r2SCAN meta-GGA gives dilute-limit Ge incorporation in eta-AuSn4 (#68) (remark: it replaces Sn; with a chemical potential of 0.0 eV for the replaced atom) a heat of solution from its element of 0.41 eV.

r2SCAN meta-GGA gives a dilute Ni solute in YB4 (P4/mbm) (remark: it replaces Y; with a chemical potential of -3.23 eV for the replaced atom) a heat of solution from its element of 1.38 eV.

r2SCAN meta-GGA gives a dilute Mo solute in Nb2C (Pnma) (remark: it replaces Nb; with a chemical potential of -0.29 eV for the replaced atom) a heat of solution from its element of 0.20 eV.

r2SCAN+rVV10 gives a dilute Al solute in Bi8Se9 (R-3m) (remark: it replaces Bi; with a chemical potential of 0.0 eV for the replaced atom) a heat of solution from its element of -0.74 eV.